First-principles data

hybrid DFT (HSE06) gives a substitutional lead impurity at the tin site (Pb_Sn) in CrSnO2 (P6_3/mmc) (1/8 substitution) (remark: doubtful: it includes the strain energy of another functional's geometry) an energy of substitution of 0.3 eV.

TM gives the (001) surface of TaNi (P4/nmm) (5.8 Å film) a work function φ of 4.6 eV.

hybrid DFT (HSE06) gives Ga4SnSb2S (Fmm2) a volume per atom of 27 A^3/atom.

DFT-PBEsol predicts that the (001) facet of CaNiGa4 (Pmma) (slab thickness = 20.5 Å) has a work function φ of 3.3 eV.

HISS+SOC predicts that the (100) facet of Cs2SnHg2Te4 (C2/m) (slab thickness = 8.1 Å) has a calculated minimum direct band gap of 2.180 eV.

N12 predicts that the (110) facet of Y8IrZn2 (C2/m) (slab thickness = 9.6 Å) has a work function φ of 2.8 eV.

DFT-PBEsol predicts that the (100) facet of MgLaCuGa2 (I-4m2) (slab thickness = 4.3 Å) has an electronic density of states near the Fermi level (within about 0.2 eV) of 0.905 states/eV per atom.

DFT (LDA) gives the (100) surface of TeSe5 (C2) (10.5 Å film) (remark: doubtful: it includes the strain energy of another functional's geometry) a surface energy γ of 0.6 J/m2.

DFT (LDA) predicts that Al substituting for Ga (site 2 of 2) in PuGa3 (R-3m) (1 in 24) has an electronic density of states near the Fermi level (within about 0.4 eV) of 1.289 states/eV per atom, a cell spin magnetic moment of 0.010 μB and a largest atomic spin magnetic moment of 4.820 μB.

hybrid DFT (HSE06) predicts that a thin film exposing the (100) face of HfTi2Al2 (~7 Å thick, indexed on the ordered crystal's axes, outermost Al replaced by In) has an electronic density of states near the Fermi level (within about 0.2 eV) of 0.622 states/eV per atom.

PET-OMat-S (machine-learned potential) predicts that a neutral Mn-on-Zr antisite in Hf3Zr3MnSn2 (P31m) (27-atom cell, from the pure elements) has an E_f of 1.4 eV.

hybrid DFT (HSE06) gives the (110) facet of CoNi4 (I4/m) (slab thickness = 11.6 Å) a magnetization M of 1.1 μB per atom.

PET-OMat-S (machine-learned potential) gives a substitutional silicon impurity at the aluminum site (Si_Al) (site 1 of 3) in Ag5Al3 (R3m) (1/12 substitution) an energy of substitution of 0.6 eV.

DFT (r2SCAN) gives a substitutional potassium impurity at the europium site (K_Eu) in EuPt4In (F-43m) (1/4 substitution) an electronic density of states near the Fermi level (within about 0.4 eV) of 1.177 states/eV per atom, a spin polarisation near the Fermi level of 68.81 %, a cell spin magnetic moment of 19.94 μB and a largest atomic spin magnetic moment of 6.362 μB.

DFT (r2SCAN) gives a neutral hafnium antisite on the zirconium site (Hf_Zr) in a sheet of ordered Hf0.6Zr0.4Se2 (periodic cell with 30 atoms) a VBM depth below vacuum of 5.8 eV.

hybrid DFT (HSE06) gives the (010) facet of LiLa2NbO6 (P2_1/c) (slab thickness = 5.8 Å) a calculated band gap Eg of 4.7 eV.

hybrid DFT (HSE06) predicts that BaMgAu2Ga (I-4m2) has a calculated band gap Eg of 0.0 eV.

hybrid DFT (HSE06) gives the (100) facet of Sc2In3 (P4/m) (slab thickness = 3.5 Å) (remark: doubtful) an electronic density of states near the Fermi level (within about 0.2 eV) of 0.758 states/eV per atom.

DFT (r2SCAN) gives ordered In0.25Ga0.75P0.75Sb0.25 (Pm) an average nearest-neighbor distance around Ga (CN = 4) of 2.463 Å.

HSEsol+SOC predicts that the (100) facet of SrB2C2 (P4/mbm) (slab thickness = 5.4 Å) has an electron affinity χ of 2.5 eV.

DFT (r2SCAN) predicts that HfNbNiGe2 (C2/m) has a formation energy per atom of -0.6 eV/atom.

MS0 gives a substitutional lead impurity at the iridium site (Pb_Ir) in B2 IrAl (1/16 substitution) an electronic density of states near the Fermi level (within about 0.4 eV) of 0.342 states/eV per atom.

r2SCAN+rVV10 predicts that the (110) facet of Zr2Co3Si4 (Cmce) (slab thickness = 9.6 Å) has a work function φ of 4.5 eV.

MACE-MPA-0 (machine-learned potential) gives the (100) surface of LaIrAuGa2 (P4/nmm) (8.6 Å film) a surface energy γ of 0.9 J/m2.